DFT results

HSE06 predicts that a near-interfacial C_i defect in the SiO2-on-4H-SiC(1-100) structure (in amorphous SiO2, 5.1 Å from interface 2, coordinated by 1 O and 1 Si in charge state +2 and by 1 O and 2 Si in charge state -2) (remark: one site in one model; shallow levels aren't counted; includes a wider rearrangement of the stack; the defect moves or rebonds away from this site) has a stable charge state at the VBM of 4H-SiC of 2 e and a most stable charge state when EF lies at the CBM of 4H-SiC of 0.00 e.